Simulation summary

When Sc2SeS2 (Fdd2) is calculated with DFT (LDA) (remark: doubtful: it includes the strain energy of another functional's geometry), the energy of mixing from Sc2S3 and Sc2Se3 in the Fddd structure is 6.551 meV/atom.
When Sc$_8$Se$_7$S$_5$ (C2) is calculated with DFT (LDA) (remark: doubtful: it includes the strain energy of another functional's geometry), the energy of mixing from Sc2S3 and Sc2Se3 in the Fddd structure is 6.425 meV/atom.